Calculated properties

SSbYZn (space group R$\bar{3}$m) by HSE06+D3(BJ) => calculated band gap 0.86 eV
CaMgO2 (space group Pmmn), +2.4% biaxial strain in the (001) plane by DD-RSH-CAM => calculated band gap 7.22 eV
Bi2O2Te (space group I4/mmm), +2% uniaxial strain along [001] by r²SCAN => calculated band gap 0.00 eV
F$_6$Rb$_3$Rh (space group R$\bar{3}$) by HSE => calculated band gap 4.74 eV
CSi$_3$ (space group R3m), P = 5 GPa by GGA-PBEsol => calculated band gap 0.00 eV
AuFRaSe (space group P4/nmm), constrained to the RaAuSF lattice by HSE => calculated band gap 1.19 eV
Ag2VPO6 (space group C2/m), +2% biaxial strain in the (010) plane by GGA-PBEsol => calculated band gap 1.48 eV
Pb2Sb2O4IBr (space group Pm) by HSE => calculated band gap 3.17 eV